DFT-PBEsol gives Co5Mn3Pd2 (P3m1) a calculated band gap of 0.00 eV.
PBEsol+D3(BJ) predicts that InPu2Rh2 (P4/mbm) (+3% shear strain between [110] and [001]) has an electronic DOS in a window of about ±0.2 eV centered on the Fermi energy of 2.704 states/eV per atom, a spin polarization P close to the Fermi level of 82.60 % and a largest local magnetic moment (spin contribution) of 4.570 μ_B.